| Compound | Case | Method | Remark | Eth (thermochemical, 0 K) [eV] |
|---|---|---|---|---|
| gas-phase dissociative ionization e⁻ + Hf(SiMe3)(OMe)3 → Hf(OMe)3⁺ + SiMe3 + 2 e⁻ | - | B2GP-PLYP-D3(BJ)//ωB97X-D3(BJ) | not checked against measurements | 8.77 |
| the gas-phase dissociative electron attachment e⁻ + Si(OMe)3(O2CH) → Si(OMe)2(O2CH) + OCH3⁻ | - | B2GP-PLYP-D3(BJ)//ωB97X-D3(BJ) | not checked against measurements | 3.56 |
| gas-phase ion-pair formation e⁻ + Ir(NMe2) → Ir⁻ + NMe2⁺ + e⁻ | - | r²SCAN-D4//ωB97X-D3(BJ) | not checked against measurements; a ground state's spin is unsure; the ion is taken intact, though it has a lower isomer | 9.96 |
| the gas-phase dissociative electron attachment e⁻ + C6H6 → Ph⁻ + H | parent molecule: benzene | ωB97M-V//ωB97X-D3(BJ) | not checked against measurements | 3.71 |